compound  symmetry  functional  remark  volume [A^3/atom]
hexagonal Zr₂Ti  P6₃/mmc  r²SCAN  doubtful  22.2